Q: What does DFT-r2SCAN give for TlI-type AgCl (space group Cmcm)?
A: The magnetic moment is 0.00 μB/atom.

Q: What does r²SCAN+rVV10 give for Tl4PbTe3 (space group I4/mcm)?
A: The magnetic moment is 0.00 μB/atom.

Task: estimate the r²SCAN+rVV10 result for RbTiO(NO3)3 (space group P21/c).
Answer: magnetic moment 0.00 μB/atom

Q: What does HSEsol give for alpha-germanium telluride?
A: The magnetic moment is 0.00 μB/atom.

Q: What does DFT-r2SCAN give for NaCl-type thulium monosulfide (remark: 4f moments left out)?
A: The magnetic moment is 0.00 μB/atom.

Q: What does r²SCANh give for KTaWO6 (space group P3)?
A: The magnetic moment is 0.00 μB/atom.

Task: estimate the r²SCAN+U result for MnHfO3 (space group R-3).
Answer: magnetic moment 0.00 μB/atom

Task: estimate the DFT-HSE06 result for CuGaGeSiP4 (space group I-4).
Answer: magnetic moment 0.00 μB/atom